Calculated properties

At the ωB97M-V//r2SCAN+rVV10 level, WCl₅-adsorbed hydroxylated α-Al₂O₃ (0001) surface, 15.3 bridging OH groups/nm² (non-dissociative adsorption, θ = 0.73 nm⁻²) (remark: not checked against measurements; at best metastable, as a reacted form is lower in r2SCAN+rVV10; a bond of the surface opens) shows an E_slab+ads − E_slab − E_ads,free of -1.33 eV.
At the optB88-vdW//rev-vdW-DF2 level, adsorbed Ru(PF₃)₅ on Ru(0001) with preadsorbed N at 3.8 atoms/nm² (supercell area of 1.59 nm²) (remark: the same calculation in rev-vdW-DF2 missed its lab check on clean surfaces) shows a chemisorption or physisorption energy (negative if bound) of -0.89 eV and an adsorption energy penalty vs. the clean surface (positive = weaker binding) of -0.15 eV.
According to rev-vdW-DF2, HNMe2 adsorbed on TiN(111), with a full layer of O in the places of the next N (coverage 1.08 per nm², intact) (remark: not checked against measurements; an idealized termination; a bond of the surface opens) has an E_slab+ads − E_slab − E_ads,free of -0.96 eV.
At the r2SCAN+rVV10 level, O₃ on fluorinated monoclinic HfO₂(-111) with 18.3 F/nm² (non-dissociative adsorption, θ = 0.76 nm⁻²) (remark: not checked against measurements; the surface is metastable, as it has a lower form) shows an E_slab+ads − E_slab − E_ads,free of -0.52 eV.